DFT results

crystal & system & theory & remark & solute–vacancy binding energy for an adjacent Ru vacancy (positive = attraction) [eV] & jump barrier into an adjacent ruthenium vacancy [eV] \\
\hline
W at an Ru site in a-Ru$_{50}$Ta$_{50}$ & averaged over the different sites & PBEsol on r2SCAN geometries & not checked against measurements; a learned potential made the glass; some hops don't start from their lowest state; only 2 sites gave a value; sites were chosen for an easy hop of the host's atom & -0.16 & 0.48 \\
V at an Ru site in a-Ru$_{50}$Ta$_{50}$ & averaged over the different sites & RPBE on r2SCAN geometries & not checked against measurements; a learned potential made the glass; only 1 site gave a value; sites were chosen for an easy hop of the host's atom & -0.24 & 0.84 \\
Pd at an Ru site in a-Ru$_{50}$Ta$_{50}$ & averaged over the different sites & PBEsol on r2SCAN geometries & not checked against measurements; a learned potential made the glass; only 2 sites gave a value; sites were chosen for an easy hop of the host's atom & 0.17 & 0.61 \\
W at an Ru site in a-Ru$_{80}$P$_{20}$ & averaged over the different sites & PBEsol on r2SCAN geometries & not checked against measurements; a learned potential made the glass; sites were chosen for an easy hop of the host's atom & 0.03 & 0.72 \\
Mg at an Ru site in a-Ru$_{50}$Ta$_{50}$ & averaged over the different sites & PBEsol on r2SCAN geometries & not checked against measurements; a learned potential made the glass; only 1 site gave a value; sites were chosen for an easy hop of the host's atom & 0.08 & 0.48 \\
In on Ru's site in amorphous Ru50Ta50 & mean over sites & r2SCAN meta-GGA & not checked against measurements; a learned potential made the glass; only 1 site gave a value; sites were chosen for an easy hop of the host's atom & 0.26 & 0.64 \\